According to DFT (PBEsol), Fe3RuAl12 (Amm2) has an E_mix (ref. FeAl₃ and RuAl₃, both P42/mnm) of 3.637 meV atom⁻¹.